DFT results

formula; symmetry; method; density of states within about 0.2 eV of the Fermi level [states/eV per atom]
monoclinic ordered Ge₀.₈₇₅Sn₀.₁₂₅; Cm; GFN1-xTB (tight binding); 0.024